compound; symmetry; system; theory; remark; result
MgLa2TiO6; R-3; -; evGW0@PBEsol; -; calculated smallest direct gap 6.098 eV
TiSn3S7Se; R3m, #160; -; B1WC; -; calculated smallest direct gap 1.425 eV
C8H26Al2N4; P-1; at 4.5 GPa; HSE06+D3(BJ); -; "calculated smallest direct gap 5.287 eV; hole mass (harmonic mean over directions) 2.767 m_e"
ordered Ga0.75Al0.25Sb; Amm2, #38; -; DFT-LDA; doubtful: the gap is so narrow that the bands may be crossed or inverted; calculated smallest direct gap 0.027 eV